Q: What does r²SCAN give for Mg5ZnO6 (space group C2/m) (at 600 K)?
A: The 50% quantile of the κL-weighted phonon frequency distribution for a 100 nm grain size is 195 cm-1 and the 90% quantile of the κL-weighted phonon frequency distribution for a 100 nm grain size is 455 cm-1.

Task: estimate the r²SCAN result for Ba3Sr4O7 (space group Immm) (at 300 K).
Answer: 50% quantile of the κL-weighted phonon frequency distribution for a 100 nm grain size 72 cm-1 and 90% quantile of the κL-weighted phonon frequency distribution for a 100 nm grain size 292 cm-1

Task: estimate the r2SCAN+rVV10 result for WMo3Te4S4 (space group P-6m2) (at 300 K).
Answer: 50% quantile of the κL-weighted phonon frequency distribution for a 100 nm grain size 93 cm-1 and 90% quantile of the κL-weighted phonon frequency distribution for a 100 nm grain size 145 cm-1

Task: estimate the r²SCAN result for BaCuScS3 (space group Cmcm) (at 600 K).
Answer: 50% quantile of the κL-weighted phonon frequency distribution for a 100 nm grain size 70 cm-1 and 90% quantile of the κL-weighted phonon frequency distribution for a 100 nm grain size 192 cm-1